Calculated properties

GGA-PBEsol run on La₃YSb₄ in Cmmm, orthorhombic, Zr-for-Y substitution, 1 in 4 finished: D(E) averaged from about 0.4 eV below to about 0.4 eV above EF = 0.220 states/eV per atom
rev-vdW-DF2 run on HfZrSn₂S₈ in I4̄m2, tetragonal, neutral Sn vacancy (site 1 of 2), 24-atom cell, from the pure elements (remark: doubtful: it includes the strain energy of another functional's geometry) finished: E_f = 3.27 eV
r²SCAN run on Sc₃Pd₄Ag in R3̄m, rhombohedral, W-for-Sc substitution (8-fold site), 1 in 12 finished: unit-cell edge length a = 4.605 Å, unit-cell edge length c = 22.43 Å, ⟨dNN⟩ (dopant site, 8-fold coordination) = 2.667 Å, relative variation of the volume per atom = -0.390 %
RPA@r²SCAN run on SrCaTi₂O₆ in I4̄2m, tetragonal (remark: doubtful: the cell and its end members may not have kept one structure) finished: energy relative to the composition-weighted average of CaTiO₃ and SrTiO₃ in their I4/mcm forms = 7.657 meV per atom
HSE run on NaTl₂BiI₆ in R3, rhombohedral, Se-for-I substitution (site 1 of 2), 1 in 18 finished: unit-cell edge length a = 8.366 Å, unit-cell edge length c = 21.77 Å, ⟨dNN⟩ (dopant site, 4-fold coordination) = 3.032 Å, relative variation of the volume per atom = -1.733 %
r²SCAN run on Pt₃Al₂ in P6₃/mmc, hexagonal, (0001) slab, 6.5 Å film (remark: doubtful) finished: D(E) averaged from about 0.2 eV below to about 0.2 eV above EF = 0.330 states/eV per atom
HSEsol run on Ca₂CuO₂Cl₂ in I4/mmm, tetragonal, (100) slab, 9.6 Å film finished: D(E) averaged from about 0.2 eV below to about 0.2 eV above EF = 0.091 states/eV per atom
r²SCAN run on TaCo6Al5 in Cmmm, (010) surface, 12.2 Å film finished: total magnetic moment per atom = 0.28 μB per atom
vdW-DF3-opt1 run on Sc₂Te, (100) slab, about 8 Å thick, with Hf for the outermost Sc finished: D(E) averaged from about 0.2 eV below to about 0.2 eV above EF = 1.394 states/eV per atom
GGA-PBEsol run on Ba₂Nb₂O₇ in C2/m, monoclinic finished: volume per atom = 20.0 Å^3/atom
vdW-DF run on Ta₂Pd₄Ag₂Hg in Cm, monoclinic finished: D(E) averaged from about 0.4 eV below to about 0.4 eV above EF = 0.505 states/eV per atom
PBEsol+SOC run on IrCo₃Ni₂ in P3m1, trigonal finished: D(E) averaged from about 0.2 eV below to about 0.2 eV above EF = 1.239 states/eV per atom, maximum spin magnetic moment on a single atom = 1.705 μB, largest magnitude of the atomic orbital moment μL = 0.090 μB